Computed values

Formula, System, Theory, Remark, Initial-state Zn 1s binding-energy shift (relative to its element's mean in the defect-free film) [eV], Initial-state Zn 1s binding-energy shift (relative to the same atom without the defect) [eV]
a-InGaZnO4 at a low density of 5.24 g/cm³, "Zn atom (bonded to 4 O; 3.39 Å from the defect) at an O vacancy holding one H (charge +1; as H on metal; the missing O was bonded to 1 Ga and 2 Zn; nearest metals Ga at 1.6 Å, Zn at 2.0 Å, Zn at 2.1 Å, Zn at 3.4 Å and Ga at 3.6 Å)", DFT-r2SCAN, "not checked against measurements; a learned potential made the glass; without the cell's charged background, about 0.2 eV higher per unit of positive charge; with the core hole its sign may differ", -0.10, 0.20